a-InGaZnO4 at a low density of 5.24 g/cm³, O atom (bonded to 1 In and 2 Ga at 1.83 to 2.12 Å), non-defective cell, melt-quench realization 5 / HSE06 on r2SCAN geometries (remark: such values missed their lab check; a learned potential made the glass) / ¹⁷O NMR quadrupolar coupling parameter C_Q: 5.47 MHz
amorphous In-Ga-O with In:Ga = 1:1, O atom (bonded to 1 In and 2 Ga; 3.41 Å from the defect) at an O vacancy (charge +2; the missing O was bonded to 1 In and 2 Ga; nearest metals Ga at 2.3 Å, Ga at 2.3 Å, Ga at 2.6 Å, Ga at 2.8 Å and In at 3.1 Å) / LAK on r2SCAN geometries (remark: such values missed their lab check; a learned potential made the glass) / ¹⁷O NMR quadrupolar coupling parameter C_Q: 2.50 MHz